interstitial hydrogen near the interface between Si2N2O and Si(001), d = 5.6 Å into Si from interface 1, 2-fold Si coordination for q = +1, 1-fold for q = -1 by DFT-HSE06 (remark: one site in one model; its depth differs with its charge; this method missed its lab check; includes rebonding) → configuration-coordinate difference ΔQ between the +1 and -1 charge states 4.8 amu^½ Å
alpha-Al2O3 (space group R-3c, no. 167), missing O atom next to N replacing O, net magnetization 0 μB (q = +3), 1 μB (q = +2), metastable geometry for q = +3 by DFT-HSE06 → configuration-coordinate difference ΔQ between the q = +3 and q = +2 equilibrium geometries 4.03 amu^½ Å, largest single-atom relaxation between charge states +3 and +2 0.65 Å
4H-SiC, interstitial C next to P replacing C, C k-site, spin moment 1 μB at q = +2, 0 μB at q = +1, not the ground-state structure at q = +1 but a metastable one by HISS (remark: the pair isn't bound at some charges) → configuration-coordinate difference ΔQ between the q = +2 and q = +1 equilibrium geometries 1.34 amu^½ Å, largest single-atom relaxation between charge states +2 and +1 0.26 Å
GaN, missing N atom next to O replacing N, net magnetization 0 μB (q = +2), 1 μB (q = +1), metastable geometry for q = +2 by HISS (remark: the pair isn't bound at some charges) → configuration-coordinate difference ΔQ between the q = +2 and q = +1 equilibrium geometries 2.80 amu^½ Å, largest single-atom relaxation between charge states +2 and +1 0.19 Å
Si, Cr at an interstitial site next to substitutional Au, total spin moment of 3 μB in the 0 charge state and 4 μB in the -1 charge state by DFT-HSE06 → configuration-coordinate difference ΔQ between the q = 0 and q = -1 equilibrium geometries 1.86 amu^½ Å, largest single-atom relaxation between charge states 0 and -1 0.09 Å
low quartz (SiO2), Sn replacing Si next to S replacing O, net magnetization 1 μB (q = +3), 0 μB (q = +2), metastable geometry for q = +2 by DFT-r2SCAN (remark: it has rearranged away from the named sites; one charge is never the lowest (negative U); an unsure charge correction) → configuration-coordinate difference ΔQ between the q = +3 and q = +2 equilibrium geometries 4.58 amu^½ Å, largest single-atom relaxation between charge states +3 and +2 0.29 Å
Ge, substitutional P next to substitutional C, total spin moment of 0 μB in the +1 charge state and 1 μB in the 0 charge state by DFT-HSE06 (remark: the pair isn't bound at some charges) → configuration-coordinate difference ΔQ between the q = +1 and q = 0 equilibrium geometries 6.55 amu^½ Å, largest single-atom relaxation between charge states +1 and 0 0.72 Å
interstitial oxygen near the interface between amorphous Al2O3 and bixbyite In2O3(001), 2.7 Å into the amorphous Al2O3 from interface 2, bonded to 1 Al + 1 In + 1 O at charge +2, bonded to 3 Al at charge -2 by DFT-HSE06 (remark: one site in one model; one charge is only metastable; the defect moves or rebonds away from this site; not converged with the cell's size; its depth differs with its charge; this method missed its lab check; includes rebonding) → configuration-coordinate difference ΔQ between the 0 and -2 charge states 8.7 amu^½ Å